r2SCAN+rVV10 run on bare molybdenum(110), reaction BuSH → SBu* + H* (by S-H scission; BuSH = butanethiol), A = 1.12 nm² per cell finished: Bader charge of the reacting Mo atom at the transition state = 0.01 e, Bader charge of the reacting S atom at the transition state = -0.35 e, Bader charge of the reacting H atom at the transition state = -0.05 e
harmonic transition-state theory on RPBE//rev-vdW-DF2 run on Ti(CH3)(NH3)Cl3* dissociation into Ti(CH3)Cl3* and NH3* on the N/Ti-terminated TiN(100) surface (remark: a lower minimum than the products' lies just after the saddle; only an estimate, as no saddle converged) finished: log10 of the backward rate constant in s⁻¹ (300 °C, per site at unit coverages) = 11.2